DFT results

| crystal | case | method | remark | result |
|---|---|---|---|---|
| polar Pca2₁ ZrO2 with cation-site Sc and anion-site Cl fractions of 6.25% and 3.12% respectively | stress-free, one quasi-random Zr30Sc2O62Cl2 cell, uniform polarization reversal through the tetragonal structure | HSE06 on r²SCAN+rVV10 geometries | not checked against measurements | switching barrier 61.6 meV per formula unit |
| Ca-Zr co-doped wurtzite AlN with 16.7% Ca and 16.7% Zr on the cation sites | (0001) film at +2% biaxial strain, one quasi-random Al32Ca8Zr8N48 cell, uniform polarization reversal through the layered hexagonal structure | r2SCAN | not checked against measurements | switching barrier 208.0 meV per formula unit; energy of the reversed state relative to the start, with the dopants left in place -16.0 meV per formula unit; spontaneous polarization (half the charge switched along c) 100.1 μC/cm² |
| polar orthorhombic (Pca21) Hf0.25Zr0.75O2 with Sc on 12.5% of the cation sites and compensating vacancies on 3.12% of the O sites | stress-free, one quasi-random Zr21Hf7Sc4O62 cell, uniform polarization reversal with the polar and spacer layers swapping roles | r²SCAN+rVV10 | not checked against measurements | switching barrier 31.9 meV per formula unit; energy of the reversed state relative to the start, with the dopants left in place 26.6 meV per formula unit; spontaneous polarization (half the charge switched along c) 39.7 μC/cm² |
| Pca2₁ Hf0.5Zr0.5O2 with Y on 12.5% and W on 6.25% of the cation sites | stress-free, one quasi-random Hf13Zr13Y4W2O64 cell, uniform polarization reversal with oxygen crossing the cation planes, through Pbcm | r2SCAN | not checked against measurements | switching barrier 178.5 meV per formula unit; energy of the reversed state relative to the start, with the dopants left in place 2.7 meV per formula unit; spontaneous polarization (half the charge switched along c) 74.0 μC/cm² |
| polar orthorhombic (Pca21) HfO2 with Al on 6.25% of the cation sites and V on 6.25% of the cation sites | stress-free, one quasi-random Hf28Al2V2O64 cell, uniform polarization reversal through the tetragonal structure | LDA | not checked against measurements; the tetragonal structure is distorted | switching barrier 40.4 meV per formula unit; energy of the reversed state relative to the start, with the dopants left in place 10.8 meV per formula unit; spontaneous polarization (half the charge switched along c) 51.1 μC/cm² |
| Ca-Sn co-doped wurtzite AlN with 12.5% Ca and 12.5% Sn on the cation sites | stress-free, one quasi-random Al36Ca6Sn6N48 cell, lowest unconstrained path found for polarization reversal in 48 formula units | r2SCAN | not checked against measurements | switching barrier 67.2 meV per formula unit |
| polar orthorhombic (Pca21) HfO2 with Gd on 12.5% of the cation sites and compensating vacancies on 3.12% of the O sites | (001) film at -2% biaxial strain, one quasi-random Hf28Gd4O62 cell, uniform polarization reversal with oxygen crossing the cation planes, through Pbcm | r²SCAN+rVV10 | not checked against measurements | switching barrier 187.4 meV per formula unit; energy of the reversed state relative to the start, with the dopants left in place 27.0 meV per formula unit; spontaneous polarization (half the charge switched along c) 70.2 μC/cm² |
| wurtzite AlN with Mg on 8.33% of the cation sites and Si on 8.33% of the cation sites | (0001) film at 0% biaxial strain, one quasi-random Al40Mg4Si4N48 cell, lowest unconstrained path found for polarization reversal in 48 formula units | LDA | not checked against measurements | switching barrier 84.4 meV per formula unit |
| wurtzite AlN with Be on 12.5% of the cation sites and Ti on 12.5% of the cation sites | stress-free, one quasi-random Al36Be6Ti6N48 cell, lowest unconstrained path found for polarization reversal in 48 formula units | HSE06 on r²SCAN+rVV10 geometries | not checked against measurements | switching barrier 64.3 meV per formula unit |
| Mg-Si co-doped wurtzite GaN with 16.7% Mg and 16.7% Si on the cation sites | (0001) film at 0% biaxial strain, one quasi-random Ga32Mg8Si8N48 cell, uniform polarization reversal through the layered hexagonal structure | LDA | not checked against measurements | switching barrier 517.3 meV per formula unit; energy of the reversed state relative to the start, with the dopants left in place 2.7 meV per formula unit; spontaneous polarization (half the charge switched along c) 136.7 μC/cm² |
| carbon-doped polar orthorhombic HfO2 (space group Pca2_1), C on 1.56% of anion sites, compensating V_O on 1.56% of O sites | stress-free, Hf32CO62 cell, lowest unconstrained path found for polarization reversal in 32 formula units | r²SCAN+rVV10 | not checked against measurements | switching barrier 47.5 meV per formula unit |
| polar orthorhombic HfO2 (space group 29) with a cation-site Ce fraction of 12.5% | (111) film at 0% biaxial strain, one quasi-random Hf28Ce4O64 cell, uniform polarization reversal with the polar and spacer layers swapping roles | r²SCAN+rVV10 | not checked against measurements; another path to the same state is lower | switching barrier 75.7 meV per formula unit |
| Pca2₁ HfO2 with Y on 6.25% and Nb on 6.25% of the cation sites | (001) film at +2% biaxial strain, one quasi-random Hf28Y2Nb2O64 cell, lowest unconstrained path found for polarization reversal in 32 formula units | r2SCAN | not checked against measurements; the path passes a structure below both polar states; its saddle is one of uniform reversal | switching barrier 3.8 meV per formula unit |
| polar orthorhombic (Pca21) HfO2 with Sr on 6.25% of the cation sites and compensating vacancies on 3.12% of the O sites | (001) film at -2% biaxial strain, one quasi-random Hf30Sr2O62 cell, lowest unconstrained path found for polarization reversal in 32 formula units | HSE06 on r²SCAN+rVV10 geometries | not checked against measurements; the path passes a structure below both polar states | switching barrier 15.3 meV per formula unit |
| polar orthorhombic (Pca21) HfO2 with Mg on 6.25% of the cation sites and compensating vacancies on 3.12% of the O sites | (111) film at -2% biaxial strain, one quasi-random Hf30Mg2O62 cell, uniform polarization reversal with the polar and spacer layers swapping roles | r2SCAN | not checked against measurements | switching barrier 55.0 meV per formula unit; energy of the reversed state relative to the start, with the dopants left in place 48.0 meV per formula unit; spontaneous polarization (half the charge switched along c) 45.7 μC/cm² |
| polar orthorhombic Hf0.25Zr0.75O2 (space group 29) with a cation-site Si fraction of 3.12% | stress-free, one quasi-random Zr24Hf7SiO64 cell, lowest unconstrained path found for polarization reversal in 32 formula units | LDA | not checked against measurements | switching barrier 12.2 meV per formula unit |